First-principles data

Compound; Symmetry; Theory; Intrinsic resistivity at 300 K [micro-ohm cm]
Ru3Ir; P-6m2, No. 187; PBEsol; 7.4